Within r²SCAN, CdZnMg5Se7 in Imm2 is found to have an electron effective mass of 0.38 m_e.
Neutral interstitial Si in NiCo3Si8 in I4/mmm (cell size N_atoms = 24) was studied in PBEsol, where its largest shift of a host atom equals 1.973 Å.
Within PET-OMat-S (machine-learned potential), In replacing Si in tetragonal WSi2 in I4/mmm (1/18 substitution) is found to have a substitution energy of 2.5 eV.
Within r²SCAN, the (11-20) surface of Nb3ZrC2N2 in P3m1 (6.1 Å thick film) is found to have a work function of 3.9 eV.
Within PBE, the (0001) surface of Ru3Mo in P63/mmc (12.9 Å thick film) is found to have a work function of 4.6 eV.
Within RPBE, Cr replacing vanadium in Zn3V in Pm-3m (1/8 substitution) (remark: doubtful) is found to have a density of states within about 0.4 eV of the Fermi level of 0.487 states/eV per atom, a spin polarisation near the Fermi level of 3.96 %, a net spin moment of the cell of 0.322 μB and a largest spin moment on one atom of 2.220 μB.
Within LDA, the (11-20) surface of Al2CO in P-6m2 (5.1 Å thick film) is found to have a mean distance to the nearest neighbour of 1.918 Å, a distance between the film's outermost nuclei of 3.640 Å and a shortest distance between two atoms of 1.897 Å.
ZrSi2 in Cmcm was studied in LDA, where its density of states within about 0.2 eV of the Fermi level equals 0.238 states/eV per atom.
Within LDA, a freestanding sheet of VTiSe2Te2 in Pm (N = 2 layers) is found to have a density of states within about 0.2 eV of the Fermi level of 0.671 states/eV per atom, a spin polarisation near the Fermi level of 33.08 % and a largest spin moment on one atom of 0.882 μB.
The (0 0 1) surface of CuAl2 in C2/m (9.0 Å thick film) was studied in PBE, where its work function equals 4.1 eV.
TaVTe4 in P2/m was studied in MS2, where its density of states within about 0.2 eV of the Fermi level equals 0.426 states/eV per atom, its spin polarisation near the Fermi level equals 9.08 % and its largest spin moment on one atom equals 1.548 μB.
Within r²SCAN+D3(BJ), a freestanding sheet of CdCl2 in P-4m2 (N = 5 layers) is found to have an ionization potential of 8.2 eV.